[BEEF-vdW, on RPBE's structures] L12 AgAu₃(1 1 1) slab, slab: large: COOH adsorption energy (BEEF-vdW) = 0.05 eV, HCOO adsorption energy (BEEF-vdW) = -0.29 eV, COOH adsorption energy minus HCOO adsorption energy using the BEEF-vdW functional = 0.35 eV